Relaxed structures from a DFT study of the aqueous cleavage of the Ge-S bond of GeH2(OH)-SGeH3 (a cluster model of GeS2) by water; 3 further explicit waters

They can include metastable forms and fragments. Learned potentials proposed many of the starting structures.

An intermediate (2 Ge, 14 H, 5 O and 1 S atoms, singlet), relaxed in B3LYP-D4 in a continuum of water:
22
pbc="F F F"
O 0.924 -1.395 -0.469
Ge 0.763 -1.253 1.382
S -1.388 -2.679 1.127
Ge -2.82 -1.197 0.328
O 2.498 1.936 -0.029
O 0.91 0.84 -1.671
O 2.374 -0.203 1.467
O -1.433 1.954 -1.454
H 0.216 -1.991 -0.771
H -0.084 -0.083 1.892
H 1.313 -2.438 2.186
H -4.254 -1.501 0.822
H -2.844 -1.177 -1.22
H -2.436 0.228 0.806
H 1.542 1.384 -1.052
H 2.114 2.681 0.459
H 0.872 -0.099 -1.226
H -0.015 1.255 -1.602
H 3.167 -0.743 1.325
H 2.485 1.15 0.609
H -2.007 1.771 -2.216
H -1.898 1.561 -0.694
